Task: estimate the r2SCAN result for ZnAuCa₂N (P2₁/m).
Answer: interband ε2 at 3 eV 6.6 and interband ε2 at 5 eV 5.5

Task: estimate the r2SCAN result for RuYLa (P6̄2m).
Answer: interband ε2 at 0.5 eV 76, interband ε2 at 0.75 eV 48, interband ε2 at 1 eV 32, interband ε2 at 1.25 eV 34, interband ε2 at 1.5 eV 35 and interband ε2 at 2 eV 27